Computed values

HSEsol gives a (10-11) slab of Cr2Pd2C (thickness: approx. 7 Å, indexing: ordered cell, substitution: Ti for outermost Cr) a calculated band gap of 0.00 eV.
optB88-vdW predicts that the (010) facet of monoclinic La6P5S (C2/m, monoclinic) (film thickness 18.9 Å) has a calculated band gap of 0.00 eV.
r²SCANh gives Tl2SnF2Cl4 (C2/m) a calculated band gap of 3.98 eV.
HSEsol predicts that the (10-10) facet of trigonal Sc2Pd3Al (P-3m1, trigonal) (film thickness 3.9 Å) has a calculated band gap of 0.00 eV.
TPSSh gives orthorhombic GaAlBP3 (Imm2, orthorhombic) a calculated band gap of 1.39 eV.
GW (G0W0@PBE) predicts that cubic Sr3CaSe4 (Pm-3m, cubic) has a calculated band gap of 3.44 eV.
HSE06 predicts that cubic Rb3ScF6 (Fm-3m, cubic) has a calculated band gap of 8.17 eV.
r²SCAN+SOC predicts that the (110) facet of tetragonal TaPt (P4/mmm, tetragonal) (film thickness 5.9 Å) has a calculated band gap of 0.00 eV. In the lab, bulk TaPt (phase not stated) shows a band gap of 0 eV (a metal, no gap).